First-principles data

diamond cubic Si (Fd-3m), S on Si's site next to interstitial C, charge +1, spin 1/2, about Cs symmetry, nucleus: Si with 1 C at 1.89 Å and 3 Si at 2.34 to 2.43 Å, 1.89 Å from the atom with the most spin by r2SCAN on HSE06 geometries -> spin density integrated over the atom's Voronoi cell 0.009 electrons